DFT results

trigonal Pb2SnS2Se (P-3m1, trigonal) by PBEsol (remark: without LO-TO splitting) → highest-frequency Γ mode without LO–TO splitting 223 cm-1
tetragonal AuAg8 (I4/mmm, tetragonal), (100) surface plane, d_slab = 17.2 Å by PBEsol → surface formation energy 1.22 J/m^2
trigonal PtNi3Al6 (P3m1, trigonal) by MACE-MPA-0 (machine-learned potential) → E_form -0.70 eV per atom
Na3LuCl6 (R-3) by PBEsol → K0 23 GPa
HgAsP (R3m), (11-20) surface, 8.7 Å film by HISS+SOC → CBM depth below vacuum 4.62 eV
triclinic ReSi5N8 (P1, triclinic), close dopant pair by HSE06 → computed largest energy gap near the Fermi level 1.709 eV, computed highest occupied to lowest unoccupied eigenvalue gap 1.709 eV
LuAgTe2 (P-421m), (001) surface, 9.2 Å film by r2SCAN → ionisation energy 5.54 eV
hexagonal Fe7Co (P-6m2, hexagonal) by LDA (remark: doubtful: the cells may be in different spin or electronic states, so their differences needn't come from the stated change) → average DOS within approximately ±0.4 eV of the Fermi level 1.335 states/eV per atom
hexagonal La2O2S (P-3m1), (11-20) surface, 4.0 Å film by LDA → ionisation energy 4.76 eV
rhombohedral Sc4Au2CuGa (R-3m, rhombohedral), (11-20) surface plane, d_slab = 7.0 Å by HSE12s (remark: doubtful: it includes the strain energy of another functional's geometry) → surface formation energy 1.26 J/m^2
trigonal SbTe (P-3m1, trigonal), point defect Be(Sb) (site 2 of 3), sublattice concentration 1/18 by r2SCAN (remark: doubtful: it includes the strain energy of another functional's geometry) → energy of substitution 0.13 eV
monoclinic ordered Zr0.25Ti0.75SiO4 (C2, monoclinic) by PBEsol (remark: doubtful: it relaxed to a cell whose proportions differ from the given one's by over 8%) → reciprocal of the direction-averaged inverse hole effective mass 1.454 m_0, ΔH_mix relative to ZrSiO4 (I41/a) and TiSiO4 (I41/a) 12.53 meV per atom
tetragonal ordered Hg0.5Zn0.5Se0.75Te0.25 (P-4m2, tetragonal) by HISS → computed highest occupied to lowest unoccupied eigenvalue gap 0.867 eV
tetragonal Fe5Co4Ni (P4/m, tetragonal), (110) surface plane, d_slab = 8.8 Å by r2SCAN+rVV10 (remark: doubtful: it includes the strain energy of another functional's geometry) → surface formation energy 3.20 J/m^2
Pb3O4 (P42/mbc), Fe substituting for Pb (3-fold site), 1 in 12 by r2SCAN → a-axis lattice constant 8.888 Å, c-axis lattice parameter 6.645 Å, mean dopant-site bond length (CN = 3) 1.869 Å, ΔV/V (per-atom volumes) -0.156 %
orthorhombic BaAuGe2 (Cmcm, orthorhombic), (001) surface plane, d_slab = 11.2 Å by r2SCAN → average nearest-neighbor distance 2.769 Å, film thickness t from the outermost nuclear positions 9.281 Å, shortest interatomic distance 2.410 Å
tetragonal LaCoSi3 (I4mm, tetragonal), (100) surface plane, d_slab = 6.2 Å by PET-OMat-S (machine-learned potential) → surface formation energy 1.19 J/m^2
Ga3Al4As7 (I-4m2), Sn substituting for Ga (site 1 of 2), 1 in 6 by PET-OMat-S (machine-learned potential) → energy of substitution 1.04 eV
In3Ga3As2Sb4 (P3m1), neutral In vacancy (site 1 of 3), 36-atom cell by PBEsol (remark: doubtful) → total magnetic moment per cell 0.101 μ_B, largest single-site spin moment (m_max) 0.013 μ_B
YZrHCl (R3m) by r2SCAN → average DOS within approximately ±0.2 eV of the Fermi level 0.972 states/eV per atom, average Fermi velocity 1.613 10⁵ m/s
hexagonal FeCo6P4 (P-6m2, hexagonal), point defect Pt(Co) (4-fold site), sublattice concentration 1/18 by PBEsol+DMFT (remark: not the ground state) → highest long-lived on-site d-electron moment in the paramagnetic (PM) phase 2.433 μ_B, maximum equal-time d-shell moment 2.647 μ_B
triclinic Ca2Rh2In7Sn (P1, triclinic), close dopant pair by optB88-vdW → average DOS within approximately ±0.4 eV of the Fermi level 0.297 states/eV per atom
hexagonal ordered Zr0.5Ti0.5Pd3 (P63/mmc, hexagonal) by PBEsol → volume 15.1 Å³/atom
cubic YAgPd6O8 (Pm-3, cubic), point defect H(i)⁰, 32-site supercell, all Δμ = 0 relative to the elemental phases by HSE06 (remark: doubtful: it includes the strain energy of another functional's geometry) → defect formation energy 1.27 eV